DFT results

Task: estimate the r2SCAN result for Na4Ag2AsP (Amm2).
Answer: calculated smallest direct gap 1.04 eV

Q: What does HSE06 give for SbNH₃F₆ (#15)?
A: The calculated smallest direct gap is 7.52 eV, the calculated band gap including spin-orbit coupling is 7.48 eV and the calculated direct band gap with SOC is 7.53 eV.

Q: What does HSE06 give for Mg₂VO₅B (#55)?
A: The calculated smallest direct gap is 2.96 eV.

Task: estimate the HSE06 result for CoBaLi₂O₄ (#121).
Answer: calculated smallest direct gap 2.94 eV